Computed values

Q: What does DFT (PBE) give for O4 Si1 Zn2 (I-42d, tetragonal) ([110]–[001] shear strain: +4.5%)?
A: The avg. NN distance rNN is 1.747 Å, the shortest Zn–neighbor distance in the first coordination shell is 1.974 Å and the longest Zn bond length in the first coordination shell is 2.022 Å.

Q: What does DFT (PBE) give for In1 N1 Sr1 (P4_2/mmc, tetragonal) (lattice parameters set to LiSrN values)?
A: The avg. NN distance rNN is 2.193 Å and the mean bond length between the In site and its 2 nearest neighbours is 1.966 Å.

Task: estimate the DFT (PBEsol) result for Nb2 O5 (Cmmm, orthorhombic) (+2% [001] uniaxial strain, lateral dimensions fixed).
Answer: avg. NN distance rNN 1.941 Å, shortest Nb–neighbor distance in the first coordination shell 1.898 Å and longest Nb bond length in the first coordination shell 2.208 Å

Task: estimate the DFT (PBEsol) result for Pb1 Se1 Te4 Zn4 (R3m, rhombohedral) (lattice parameters set to PbCd4SeTe4 values).
Answer: avg. NN distance rNN 2.754 Å and mean bond length between the Zn site and its 4 nearest neighbours 2.744 Å

Q: What does DFT (PBE) give for Mg1 O2 Zn1 (R-3m, rhombohedral) (biaxially strained by +2.25% in the (0001) plane, cell otherwise fixed)?
A: The avg. NN distance rNN is 2.170 Å, the shortest Zn–neighbor distance in the first coordination shell is 2.190 Å and the longest Zn bond length in the first coordination shell is 2.201 Å.

Task: estimate the DFT (PBEsol) result for Ga2 N1 P1 (Cm, monoclinic) (+1.5% [001] uniaxial strain, lateral dimensions fixed).
Answer: avg. NN distance rNN 2.081 Å, shortest P–neighbor distance in the first coordination shell 2.259 Å and longest P bond length in the first coordination shell 2.375 Å

Q: What does DFT (PBEsol) give for Ge1 Ni2 Pt2 Si3 (Pm, monoclinic) (biaxially strained by -2.4% in the (010) plane, cell otherwise fixed)?
A: The avg. NN distance rNN is 2.340 Å, the shortest Ni–neighbor distance in the first coordination shell is 2.319 Å and the longest Ni bond length in the first coordination shell is 2.840 Å.

Q: What does DFT (r2SCAN) give for Al1 As1 In7 P7 (Pm, monoclinic) (biaxially strained by +1.5% in the (001) plane, cell otherwise fixed)?
A: The avg. NN distance rNN is 2.532 Å, the shortest In–neighbor distance in the first coordination shell is 2.547 Å and the longest In bond length in the first coordination shell is 2.646 Å.

Q: What does DFT (PBE) give for Lu1 Os2 Si2 (I4/mmm, tetragonal) (lattice parameters set to LaOs2Si2 values)?
A: The avg. NN distance rNN is 2.602 Å and the mean bond length between the Lu site and its 18 nearest neighbours is 3.326 Å.

Task: estimate the DFT (PBE) result for Au4 Mn1 O4 (I-42m, tetragonal) (+1.5% [001] uniaxial strain, lateral dimensions fixed).
Answer: avg. NN distance rNN 1.990 Å, shortest O–neighbor distance in the first coordination shell 1.669 Å and longest O bond length in the first coordination shell 1.669 Å

Task: estimate the DFT (PBE) result for Ge2 Ni3 Pt1 Si2 (Pm, monoclinic) (biaxially strained by +1.5% in the (100) plane, cell otherwise fixed).
Answer: avg. NN distance rNN 2.380 Å, shortest Pt–neighbor distance in the first coordination shell 2.488 Å and longest Pt bond length in the first coordination shell 2.919 Å

Q: What does DFT (PBEsol) give for Al2 Ga1 N3 (P3m1, trigonal) (+3% [0001] uniaxial strain, lateral dimensions fixed)?
A: The avg. NN distance rNN is 1.923 Å, the shortest Al–neighbor distance in the first coordination shell is 1.915 Å and the longest Al bond length in the first coordination shell is 1.937 Å.